First-principles data

[r2SCAN meta-GGA] amorphous InGaZnO4 quenched at 270 K/ps, Ga atom (neighbours O at 1.82, 1.84 and 1.88 Å; nearest metal Zn at 3.00 Å; 1.6 Å from the defect) with the most spin in its sphere at an O vacancy (charge +1; the missing O was bonded to 1 Ga and 2 Zn; nearest metals Ga at 1.6 Å, Zn at 2.0 Å, Zn at 2.4 Å, Ga at 2.7 Å and Ga at 2.7 Å) (remark: a learned potential made the glass; this form is never the stable one in HSE06): s-projected atomic spin population (PAW sphere) = 0.101 electrons, n_p↑ − n_p↓ within the atomic PAW sphere = 0.102 electrons, d component of the site-projected spin magnetisation (PAW sphere) = 0.009 electrons